Simulation summary

According to HSE, rock-salt hafnium monocarbide (+1.5% uniaxial strain along [110], other dimensions held) has a computed band gap of 0.00 eV.